First-principles data

formula  space group  case  method  remark  result
TiAu₂Zn₂  Cmcm  neutral Ti_Au (next to 2 Au, 2 Ti and 8 Zn), periodic cell with 30 atoms  r²SCAN  -  mean outward relaxation of the nearest neighbours around the defect 0.005 Å; largest atomic shift in the host crystal 0.278 Å
Sr₈BiSb₅  I4̄  neutral V_Sb (site 2 of 2), periodic cell with 28 atoms  r²SCAN  -  mean outward relaxation of the nearest neighbours around the defect 0.231 Å; largest atomic shift in the host crystal 0.318 Å
MnCo₂Sn  P4/mmm  neutral Co_Sn, periodic cell with 32 atoms  r²SCAN  -  mean outward relaxation of the nearest neighbours around the defect -0.065 Å; largest atomic shift in the host crystal 0.112 Å
TiZrCN  R3m  neutral Ti_Zr, periodic cell with 28 atoms  r²SCAN  -  mean outward relaxation of the nearest neighbours around the defect -0.060 Å; largest atomic shift in the host crystal 0.064 Å
Fe₂Co₃Pd₃  P4̄m2  neutral V_Pd (next to 4 Co, 4 Fe and 4 Pd), periodic cell with 32 atoms  r²SCAN  -  mean outward relaxation of the nearest neighbours around the defect -0.035 Å; largest atomic shift in the host crystal 0.156 Å
Ru₂CoNi  P6̄m2  neutral Ni_Ru, periodic cell with 36 atoms  r²SCAN  -  mean outward relaxation of the nearest neighbours around the defect -0.012 Å; largest atomic shift in the host crystal 0.023 Å
rock-salt ScN  Fm-3m  neutral Sc vacancy, 32-atom cell  GGA-PBEsol  -  mean outward relaxation of the nearest neighbours around the defect 0.124 Å; largest atomic shift in the host crystal 0.124 Å
Cu₅ZnO₈  F4̄3m  neutral Zn_Cu (6-fold site), periodic cell with 28 atoms  r²SCAN  -  mean outward relaxation of the nearest neighbours around the defect 0.071 Å; largest atomic shift in the host crystal 0.102 Å
BaCaGa₂Si₂  P6₃/mmc  neutral V_Ca, periodic cell with 36 atoms  r²SCAN  -  mean outward relaxation of the nearest neighbours around the defect -0.135 Å; largest atomic shift in the host crystal 0.321 Å
AgMnSe2  P-3m1  neutral Mn-on-Ag antisite, 36-atom cell  r²SCAN  -  mean outward relaxation of the nearest neighbours around the defect -0.048 Å; largest atomic shift in the host crystal 0.081 Å
HfTiSi₂O₈  Immm  neutral V_O (next to 1 Hf, 1 Si and 1 Ti), periodic cell with 48 atoms  r²SCAN  -  mean outward relaxation of the nearest neighbours around the defect 0.144 Å; largest atomic shift in the host crystal 0.232 Å
YAuIn  P31m  neutral Y vacancy, 27-atom cell  r²SCAN  -  mean outward relaxation of the nearest neighbours around the defect -0.032 Å; largest atomic shift in the host crystal 0.209 Å
Sn₇Ge₉  Cm  neutral V_Ge (site 3 of 9), periodic cell with 48 atoms  r²SCAN  doubtful: a label or description may not fit the structure that was computed  mean outward relaxation of the nearest neighbours around the defect -0.513 Å
CsAg₃Se₂  C2/m  neutral V_Se (site 2 of 2), periodic cell with 36 atoms  r²SCAN  -  mean outward relaxation of the nearest neighbours around the defect -0.314 Å; largest atomic shift in the host crystal 0.899 Å
K₃BP₂  C2/c  neutral V_P, periodic cell with 24 atoms  HSE  -  mean outward relaxation of the nearest neighbours around the defect -0.606 Å; largest atomic shift in the host crystal 0.678 Å
Ta6W5Ru  Immm  neutral W vacancy (site 1 of 3), 24-atom cell  r²SCAN  -  mean outward relaxation of the nearest neighbours around the defect -0.059 Å; largest atomic shift in the host crystal 0.068 Å